Calculated properties

Task: estimate the optB86b-vdW result for tetragonal Ru2CuAl3 (100) (No. 129) (10.6 Å thick film) (remark: doubtful).
Answer: density of states N(E) averaged over approximately EF ± 0.2 eV 0.418 states/eV per atom

Q: What does r2SCAN give for Ni substituting for Al in AuAl (I4/mcm) (1 in 16)?
A: The a is 8.768 Å, the cell length c is 4.731 Å, the mean distance between the dopant and its 6 nearest neighbours is 2.587 Å and the lattice volume change on a per-atom basis is -0.767 %.